Computed values

| crystal | space group | theory | density [g/cm³] | energy above competing phases [meV/atom] | cohesive energy [eV/atom] | states at Fermi level [per eV per atom] | experimental value |
|---|---|---|---|---|---|---|---|
| NbS3-HP | P21/m | r²SCAN+rVV10 | 4.16 | -37 | 4.97 | 0.11 | NbS3 (distorted ZrSe3 type, P-1): density 4.143 g/cm³ |